a mean-field microkinetic model on rev-vdW-DF2 (worse than guessing on published processes) run on thermal ALD Ru on Ru(0001) (precursor Ru(C₆H₆)(CHD), reactant N₂O), doses: 10 Pa for 2 s then 100 Pa for 10 s, with 5 s purges, chd: 1,3-cyclohexadiene (remark: this model missed its lab check; the model has no sink for the precursor's carbon, so any that stays limits growth; self-limited growth) finished: net number of Ru atoms deposited per unit area per cycle at 400 °C = 2.2 atoms/nm²